First-principles data

Calculations on Pb5C3Ge2 (I-4m2) with WC yield a ΔEf of 1.10 eV per atom.

With rVV10, we obtain for ordered Si0.25Ge0.75SSe (Imm2) a ΔEf of -0.35 eV per atom.

With PBEsol, we obtain for Zr2Sn2PtS10 (P-3m1) (remark: doubtful: it includes the strain energy of another functional's geometry) a ΔEf of -0.90 eV per atom.

Calculations on BiInS3 (P21/m) with r2SCAN yield a ΔEf of -0.58 eV per atom.

Calculations on Sc3C2 (P-3m1) with r2SCAN yield a ΔEf of -0.66 eV per atom.

Calculations on LaZn2Al2 (I4/mmm) with HSE06 yield a ΔEf of -0.50 eV per atom.

With PBEsol, we obtain for TiPtCu2 (P4/mmm) a ΔEf of -0.29 eV per atom.

With PET-OMat-S (machine-learned potential), we obtain for Cs4Au2BiSb (Amm2) a ΔEf of -0.49 eV per atom.

With PET-OMAD-S (machine-learned potential), we obtain for SrAg2GaAl (Imm2) (remark: doubtful: it relaxed to a cell whose proportions differ from the given one's by over 8%) a ΔEf of -0.29 eV per atom.

Calculations on AlGa2Ge (P4/mmm) with PBEsol yield a ΔEf of 0.08 eV per atom.

Calculations on Sr2ZnCdO2Se2 (Cm) with BEEF-vdW yield a ΔEf of -1.76 eV per atom.

With r2SCAN, we obtain for LiGaSn (Fmmm) a ΔEf of -0.14 eV per atom.